Computed values

When Au₂Ge₂Y (space group I4/mmm, tetragonal) is calculated with r²SCAN, the states at Fermi level with spin-orbit coupling is 0.24 per eV per atom.
We ran r²SCAN on Y2MgIr5B2 (space group P4/mbm) and found that its states at Fermi level with spin-orbit coupling is 0.32 per eV per atom and its cohesive energy with spin-orbit coupling is 6.16 eV/atom.
When AlCu₄Hf (space group F4̄3m, cubic) is calculated with r²SCAN, the states at Fermi level with spin-orbit coupling is 0.43 per eV per atom and the cohesive energy with spin-orbit coupling is 4.40 eV/atom.
When Al₄PtSr (space group Cmcm, orthorhombic) is calculated with r²SCAN, the states at Fermi level with spin-orbit coupling is 0.28 per eV per atom.
When AgTeSe2 (space group Pmn21) is calculated with r2SCAN+rVV10, the states at Fermi level with spin-orbit coupling is 0.26 per eV per atom.
When Au₁₃Cu₂ (space group P1̄, triclinic) is calculated with r²SCAN, the states at Fermi level with spin-orbit coupling is 0.28 per eV per atom.
When AuY₃Zn₈ (space group R3m, rhombohedral) is calculated with r²SCAN, the states at Fermi level with spin-orbit coupling is 0.43 per eV per atom.
When PPt₅Ti (space group P4/mmm, tetragonal) is calculated with r²SCAN, the states at Fermi level with spin-orbit coupling is 0.55 per eV per atom and the cohesive energy with spin-orbit coupling is 5.52 eV/atom.
We ran r²SCAN on La₂Pd₄Sn₃ (space group Cmce, orthorhombic) and found that its states at Fermi level with spin-orbit coupling is 0.36 per eV per atom.
When Bi2AsP (space group R3m) is calculated with r2SCAN+rVV10, the states at Fermi level with spin-orbit coupling is 0.14 per eV per atom.
We ran r²SCAN on HfIrPt (space group Cmcm, orthorhombic) and found that its states at Fermi level with spin-orbit coupling is 0.46 per eV per atom and its cohesive energy with spin-orbit coupling is 6.79 eV/atom.
When AlLiPtSc (space group F4̄3m, cubic) is calculated with r²SCAN, the states at Fermi level with spin-orbit coupling is 0.69 per eV per atom and the cohesive energy with spin-orbit coupling is 4.52 eV/atom.